Computed values

| formula | space group | case | method | remark | result |
|---|---|---|---|---|---|
| RhPt2Al3 | P4/mmm | (110) surface, 10.3 Å film | r2SCAN+SOC | - | E_surf 1.46 J m-2 |
| Mg2ZnO3 | P-3m1 | neutral O vacancy (next to 6 Mg), 24-atom cell, from the pure elements | MACE-MPA-0 (machine-learned potential) | - | energy of formation 7.36 eV |
| Ga2Te5 | I4/m | Cr substituting for Te (4-fold site), 1 in 20 | N12 | - | M_tot per cell 4.001 μ_B; max. atomic spin moment ms 3.651 μ_B |
| Au3Cu13 | Amm2 | point defect Ag_{Au} (next to 2 Au and 10 Cu), 1 out of 6 | SOGGA | - | average DOS within approximately ±0.4 eV of the Fermi level 0.293 states/eV per atom |
| VCo3 | Pm-3m | point defect Au_{V}, 1 out of 8 | rev-vdW-DF2 | doubtful: it includes the strain energy of another functional's geometry | substitution energy 2.87 eV |
| NaBaZrNbO6 | F-43m | neutral point defect O_{i}, 30 atoms/cell | r2SCAN | - | M_tot per cell 2 μ_B; max. atomic spin moment ms 1.223 μ_B |
| BaAu2SiS3Se | P1 | - | PBEsol | - | Hill-averaged shear modulus GH 11.25 GPa; E_VRH 30.45 GPa; Poisson's ratio νH in the Hill approximation 0.354 |
| Y2Pd4ZnSi3 | P-4m2 | neutral point defect V_{Pd} (site 1 of 3), 30 atoms/cell | r2SCAN | - | average nearest-neighbor outward relaxation at the defect site -0.092 angstrom; maximum host-atom displacement Δr_max 0.190 angstrom |
| Fe2Si3Ge5As3P5 | P1 | - | r2SCAN | - | theoretical band gap Eg 1.10 eV |
| Mn2ZnGa | Fm-3m | point defect Ni_{Mn}, 1 out of 16 | PBEsol | - | average DOS within approximately ±0.4 eV of the Fermi level 0.687 states/eV per atom; spin polarization near the Fermi level -45.02 %; M_tot per cell 33.96 μ_B; max. atomic spin moment ms 2.580 μ_B |
| LiLuS2 | R-3m | neutral S vacancy, 28-atom cell, from the pure elements | r2SCAN+D3(BJ) | - | energy of formation 5.36 eV |
| Ga12Te3Se3S4 | P2/m | - | vdW-DF2 | - | average DOS within approximately ±0.4 eV of the Fermi level 0.335 states/eV per atom |